Simulation summary

Task: estimate the TASK result for P on C's site near the interface of SiO2 on the polar faces of 4H-SiC (3.8 Å into the 4H-SiC from interface 1, the Si face, (0001), of 4H-SiC against SiO2) (remark: one site in one model; the same calculation in HSE06 missed its lab check).
Answer: +1/0 CTL referenced to the 4H-SiC VBM 2.95 eV